First-principles data

Crystal	Theory	Remark	d_TS(ad–H), shortest, lowest-barrier hop [Å]	Height h at the TS of the most favorable hop, above the top atom of the clean surface [Å]	Bader charge at the saddle point of the lowest-barrier hop [e]	Size of the adatom's Hirshfeld spin moment at the activated state of the easiest hop [μ_B]
single Mg adatom on Si(111), with one CH3 on each top Si atom	r²SCAN+rVV10	-	3.39	3.22	0.04	0.00
individual Ti adatom on the Ru(0001) slab with all fcc sites occupied by H atoms	r²SCAN+rVV10	it has partly or wholly broken a bond of the surface	1.76	0.89	1.54	0.00